{"formula": "monoclinic BaPTe3", "sg": "P2_1/c, no. 14", "case": "H interstitial", "xc": "the study of a defect (r2SCAN+rVV10, against HSE06's band edges)", "defect formation energy at mid-gap under the most favorable growth conditions [eV]": 1.74}
{"formula": "orthorhombic Li2SiS3", "sg": "Cmc2_1, no. 36", "case": "P substituting for S", "xc": "the study of a defect (r2SCAN+rVV10, against HSE06's band edges)", "defect formation energy at mid-gap under the most favorable growth conditions [eV]": 0.95}
{"formula": "orthorhombic CdKCl3", "sg": "Pnma, no. 62", "case": "S substituting for Cl", "xc": "the study of a defect (r2SCAN+rVV10, against HSE06's band edges)", "defect formation energy at mid-gap under the most favorable growth conditions [eV]": 0.81}
{"formula": "orthorhombic SnRbBr3", "sg": "Pna2_1, no. 33", "case": "H interstitial", "xc": "the study of a defect (r2SCAN+rVV10, against HSE06's band edges)", "defect formation energy at mid-gap under the most favorable growth conditions [eV]": 1.04, "H⁺ interstitial formation energy at the valence band edge [eV]": 1.67}
{"formula": "thorianite (ThO2)", "case": "Y substituting for Th", "xc": "the study of a defect (r2SCAN, against HSE06's band edges)", "defect formation energy at mid-gap under the most favorable growth conditions [eV]": -0.59}
{"formula": "thiogallate-type Al2CdS4", "case": "P substituting for S", "xc": "the study of a defect (r2SCAN, against HSE06's band edges)", "defect formation energy at mid-gap under the most favorable growth conditions [eV]": 1.39}
{"formula": "sulvanite NbCu3Se4", "sg": "P-43m, no. 215", "case": "H interstitial", "xc": "the study of a defect (r2SCAN+rVV10, against HSE06's band edges)", "defect formation energy at mid-gap under the most favorable growth conditions [eV]": 2.03, "H⁺ interstitial formation energy at the valence band edge [eV]": 1.04}
{"formula": "Ra2TeSe", "sg": "R-3m", "case": "As on Se's site", "xc": "the study of a defect (r2SCAN+rVV10, against HSE06's band edges)", "defect formation energy at mid-gap under the most favorable growth conditions [eV]": 0.68}
{"formula": "trigonal AlLi3Se3", "sg": "P3m1, no. 156", "case": "As substituting for Se", "xc": "the study of a defect (r2SCAN, against HSE06's band edges, with one trapped carrier's self-interaction removed)", "defect formation energy at mid-gap under the most favorable growth conditions [eV]": -0.27}
{"formula": "monoclinic ThIn2I6", "sg": "P2_1/c, no. 14", "case": "H interstitial", "xc": "the study of a defect (r2SCAN+rVV10, against HSE06's band edges)", "defect formation energy at mid-gap under the most favorable growth conditions [eV]": 1.40}
{"formula": "monoclinic ErKBr4", "sg": "P2/c, no. 13", "case": "H interstitial", "xc": "the study of a defect (r2SCAN, against HSE06's band edges)", "defect formation energy at mid-gap under the most favorable growth conditions [eV]": 2.07}
{"formula": "Ag2SiSe3", "sg": "P1", "case": "interstitial H", "xc": "the study of a defect (r2SCAN+rVV10, against HSE06's band edges)", "defect formation energy at mid-gap under the most favorable growth conditions [eV]": 1.35}